Calculations on the (11-20) surface plane of ZnCu2RuY4 (No. 166) (4.9 Å film) with DFT-PBEsol yield a work function of 3.0 eV.